V2AlC MAX phase [P63/mmc] by r2SCAN meta-GGA => defect-free London length λL 56 nm, r2SCAN superconducting coherence length in the clean limit, including any spin-orbit correction 1680 nm, electron–phonon coupling constant times mean square phonon energy (r2SCAN, including any spin–orbit correction) 643 meV², logarithmic moment ω_log of the Eliashberg spectral function at the r2SCAN level, after any spin-orbit correction 33.2 meV
Ti6ON2 [P-31m] by r2SCAN meta-GGA => defect-free London length λL 77 nm, r2SCAN superconducting coherence length in the clean limit, including any spin-orbit correction 295 nm, electron–phonon coupling constant times mean square phonon energy (r2SCAN, including any spin–orbit correction) 579 meV², logarithmic moment ω_log of the Eliashberg spectral function at the r2SCAN level, after any spin-orbit correction 30.0 meV